Computed values

Crystal  Space group  Functional  Theoretical minimum direct energy gap [eV]
Na2In3Br5  C2/m, no. 12  GAM  2.283